According to r2SCAN+D3(BJ), P incorporated on the O sublattice (P_O) (site 4 of 4) in NbO5V (Pnma) (1 in 20) has a substitutional energy of 5.41 eV.